DFT results

Compound  System  Functional  Remark  Bader charge of Zn at its equilibrium site [e]  Bader atomic volume of Zn in the relaxed resting position [Å3]  Zn magmom, relaxed site [μB]  Separation of the zinc atom from its closest neighbor in the relaxed state [Å]
amorphous WSi2 with one added Zn atom  largest-void insertion with ionic relaxation, mean of the per-site values  r²SCAN  a learned potential made the glass  0.18  12.5  0  2.42